Calculated properties

formula  case  functional  remark  initial-state part of the O 1s shift (relative to the substrate's own line) [eV]
hydroxylated (111)-oriented MgO slab with 13.1 bridged OH groups per nm²  surface O atom (bonded to H, and to O of the adsorbate; donating an H bond to O; 1.4 Å above the adsorbate-free surface's top heavy atom) beside reacted atomic O (turned into HO2 (with OH from the slab, on Mg)), adsorption density 1.09 nm⁻²  r2SCAN ΔSCF on r2SCAN+rVV10 geometries  other products may be lower  3.70